AmI3 (space group R-3) / r2SCAN+rVV10 / density of states at the Fermi level with spin-orbit coupling 1.22 per eV per atom
Zr₂ON₂ (space group P1, no. 1) / r²SCAN / first-neighbor distance r(Zr–N) 2.10 Å / first-neighbor distance r(Zr–O) 2.12 Å
CaGaF₅ (space group C2/c, no. 15) / r²SCAN / B0 83 GPa
Cs2AuF4 (space group P4/mmm) / r²SCAN / per-atom electron population of the occupied Cs(5p) states 6.0 / normalized first moment of the occupied Cs 5p projected density of states about the VBM -7.22 eV / per-atom electron population of the occupied Au(5d) states 9.1 / normalized first moment of the occupied Au 5d projected density of states about the VBM -3.37 eV / per-atom electron population of the occupied F(2p) states 5.7 / normalized first moment of the occupied F 2p projected density of states about the VBM -3.76 eV
BaGdCuO₂(BO₃) (space group P4bm, no. 100) / r2SCAN+U / first-neighbor distance r(B–O) 1.38 Å / first-neighbor distance r(Cu–O) 1.92 Å / first-neighbor distance r(Gd–O) 2.43 Å / first-neighbor distance r(Ba–O) 2.77 Å
ZrAgB (space group P3̄m1, no. 164) / r²SCAN / width of the photon-energy range with hyperbolic dispersion 0.00 eV / mean interband ε″ (800–2500 nm) 50
K2BaZn2Se4 (space group C2/m) / r2SCAN+rVV10 / conduction-band effective mass along b 0.25 m_0 / effective electron mass at 15° to the a direction 0.27 m_0 / me* at 15° from the ab-plane normal 0.34 m_0
C₉H₂₁O₄P (space group P6₃, no. 173) / r2SCAN+rVV10 shifted to the HSE06 gap / ordinary refractive index at 589 nm 1.60 / c-axis refractive index at 589 nm 1.59
Mg2ZrFe9 (space group R-3m) / r²SCAN / net spin moment 1.77 μB per atom
Zr₂AgGa (space group Fm3̄m, no. 225) / r²SCAN / wavelength of the dip in reflectivity 400 nm / R_min at the reflectivity dip 43 %
Ni15SnGe4 (space group P4/mmm) / r²SCAN / product of resistivity and electron mean free path along the least favourable axis 53.3 ×10⁻¹⁶ Ω m² / current spin polarisation P 10 %
La₄RhSe₂S (space group P2/m, no. 10) / r2SCAN+rVV10 / B0 70 GPa